Simulation summary

Task: estimate the r2SCAN+rVV10 result for an isolated slab of 6 cation layers cleaved from bulk rutile TiO2 (P42/mnm) along the (101) plane (+2% equibiaxial strain, adsorbate-free) (remark: not checked against measurements).
Answer: longitudinal in-plane stress along the cell's 4.68 Å side in an equally strained bulk crystal (tension taken as positive) 6.67 GPa, in-plane stress perpendicular to the 4.68 Å cell edge in the bulk crystal at the same strain (tensile positive) 8.14 GPa, in-plane shear stress along the 4.68 Å cell axis (absolute value, bulk reference at the same strain) 0.05 GPa, surface stress component parallel to the 4.68 Å lattice vector (positive = tensile) -0.76 N/m, diagonal component of the surface stress tensor perpendicular to the 4.68 Å lattice vector (tension taken as positive) -0.75 N/m and absolute off-diagonal component of the surface stress tensor, with one axis along the 4.68 Å cell edge 0.03 N/m